DFT results

Q: What does r²SCAN+rVV10 give for the band of the O-H stretch of weakly hydrogen-bonded OH bonded to Si (one mode per cell) at the reacting site before the step O-SiMe3* + ZrCp(NMe2)3 → O-Zr(C5H5)(NMe2)2* + SiMe3(NMe2) (earlier: SiMe3(NMe2) binds at O-H and loses NMe2 as HNMe2) on α-cristobalite SiO2(101) surface with 4.9 single silanol groups per nm² (lateral cell size 1.6 nm²) (remark: not checked against measurements)?
A: The infrared intensity (per cell, field normal to the surface) is 17 km/mol.